Calculations on Au1 Sb2 in Pa-3 with r²SCAN+rVV10 yield a modulus of rigidity of 31 GPa and a modulus of elasticity in tension of 83 GPa.